DFT results

LiNaNbS6Sb in R3, +4.5% strain applied along the [0001] axis / PBE / ⟨ε⊥⟩: -0.209 %
InN2Y in P4/nmm, +0.8% strain applied along the [110] axis / PBE / ⟨ε⊥⟩: -0.196 %
3R-molybdenum(IV) sulfide in R3m, +1.6% strain applied along the [11-20] axis / PBE+D3(BJ) / ⟨ε⊥⟩: -0.363 %
CuPt-ordered InP0.5As0.5 in R3m, -1% strain applied along the [0001] axis / PBEsol / ⟨ε⊥⟩: 0.233 %